{"formula": "Ba3ZnO4", "sg": "Amm2", "xc": "r2SCAN meta-GGA", "theoretical direct band gap [eV]": 2.120}
{"formula": "Cs2PdTe2", "sg": "Immm", "xc": "HSE06 hybrid DFT", "theoretical direct band gap [eV]": 2.039}
{"formula": "L-Mg2NF", "xc": "EV93", "theoretical direct band gap [eV]": 2.842}
{"formula": "MgPbSnSe3", "sg": "P3m1", "xc": "GW (G0W0@HSE06)", "theoretical direct band gap [eV]": 0.790}